Calculated properties

Substitutional selenium on the antimony site (SeSb) in half-Heusler YPtSb was studied in r2SCAN with HSE06 band edges (remark: further charges may be stable), where its (0/1+) donor level above the valence band equals 0.79 eV and its (0/1+) donor level below the conduction band equals 0.00 eV. Within DFT-r2SCAN, a (001) slab of Ni3Sb (space group Pmmn) (NiSb-terminated, with 2 Ni beneath) is found to have a surface energy γ of 1.1 J m-2. A (001) slab of Ba2Yb(BO3)2Cl (space group P21/m) (Ba-terminated, with Cl beneath, from the bulk band edges) was studied in DFT-HSE06, where its CBM depth below vacuum equals 0.9 eV. A (001) slab of Rh3Ga5 (space group P-1) (terminated by half a layer of Ga, with Rh beneath) was studied in DFT-r2SCAN, where its work function Φ equals 4.3 eV.